Computed values

Task: estimate the rev-vdW-DF2 result for S absorbed interstitially beneath the Si-terminated (10-11) surface of hexagonal MoSi2 (1.4 S nm⁻², minimum-energy subsurface site no deeper than 2.15 Å) (remark: this method missed its lab check on pure metals; a host atom moved far off its site; metastable, as a structure with a displaced host atom lies over 1 eV lower).
Answer: absorption energy (μ_S = E(H2S) − E(H2), gas-phase references, exothermic negative) 3.52 eV and E − E(S on surface) 5.13 eV

Task: estimate the result of a mean-field microkinetic model on rev-vdW-DF2 (worse than guessing on published processes) for thermal ALD of ScSi on Sc/Si-terminated ScSi(010) (axes c < a < b) from Sc(acac)3, then SiH3CH3 (doses: 10 Pa for 2 s then 100 Pa for 10 s, with 5 s purges, acac: acetylacetonate) (remark: this model missed its lab check; the model has no silicide that is richer in Si; the precursor already loosens a ligand as it lands; the model has no sink for the precursor's carbon, so any that stays limits growth; no growth of ScSi, with solid C favoured; that may be false, as this functional puts deposition too far uphill).
Answer: net Sc GPC at 100 °C 0.00 atoms/nm² and net Sc GPC at 300 °C 0.00 atoms/nm²

Q: What does LC-ωPBE give for an unsaturated Si bond (back bonds to two Si and one O) near SiO2/Si(001), model 3 (0.7 Å into the Si from interface 2, total charge 0, reaction: Si• + H2O → Si-OH + H) (remark: one path at one site in one model; the bonds that change differ from those named; the released atom ends up bonded, not free; only one step of a longer route, starting from an intermediate; not checked against measurements)?
A: The reverse activation energy is 1.09 eV.

Q: What does HSE06 ΔSCF on r2SCAN geometries give for an O atom (neighbours In at 2.13 Å (which has 6 O), In at 2.13 Å (4 O), In at 2.17 Å (5 O), In at 2.39 Å (6 O); 2.36 Å from the defect) at an O vacancy (charge 0; the missing O was bonded to 3 In; nearest metals In at 1.6 Å, In at 2.0 Å, In at 2.1 Å, Zn at 3.6 Å and Zn at 3.6 Å) in amorphous indium zinc oxide with an atomic In:Zn ratio of 2:1 (remark: not checked against measurements; a learned potential made the glass)?
A: The O 1s core-level shift (CLS) from the mean O binding energy in the pristine film is 0.05 eV.

Q: What does RPBE//r2SCAN+rVV10 give for the reaction Al(CH3)2* + H* → AlCH3* + CH4(g) (elimination from an adsorbed fragment; the group's CH3 leaves with the other site's H) at two bonded surface atoms (In-H and N-Al(CH3)2) on otherwise unpassivated InN(10-10) surface (periodic surface cell, 1.61 nm²) (remark: not checked against measurements; the surface rearranged as it relaxed)?
A: The desorption energy of the gas-phase product is -0.16 eV.

Q: What does r2SCAN ΔSCF on r2SCAN+rVV10 geometries give for a P atom (in C4H11O3P; bonded to 3 O and C) of reacted BuPO3H2 (bonded to the surface, from which Cl came loose) on Cl-terminated Si(100)-(2×1) (one Cl per dimer atom) (surface coverage 0.42 nm⁻²) (remark: not checked against measurements; other products may be lower)?
A: The core-level P 2p3/2 binding-energy shift (relative to P bonded to 3 O and C in gaseous BuPO3H2) is 0.92 eV, the initial-state part of the P 2p3/2 shift (relative to P bonded to 3 O and C in gaseous BuPO3H2) is 2.58 eV and the final-state (screening) part of the P 2p3/2 shift (relative to P bonded to 3 O and C in gaseous BuPO3H2) is -1.66 eV.

Q: What does rev-vdW-DF2 give for the band of the C-H stretch of CH2 bonded to two Mo and O (the higher in wavenumber of 2 such; one mode per cell) at the reacting site after the step OMe* → H2C=O* + H* (earlier: OMe is adsorbed alone) on adsorbate-free Mo(110) (supercell cross-section 1.1 nm²) (remark: the product may have lower forms)?
A: The mean bond distance of the stretching bonds is 1.106 Å.

Task: estimate the DFT-HSE06 result for a Cu_i-C_O pair in alpha-aluminum(III) oxide (R-3c, #167) (charge-state-specific ground-state geometry) (remark: the spin is unsure; not checked against measurements).
Answer: relaxation volume at charge +1, Fermi level at the top of the valence band 15.0 Å3 and defect relaxation volume in charge state +1 at E_F = E_CBM 23.2 Å3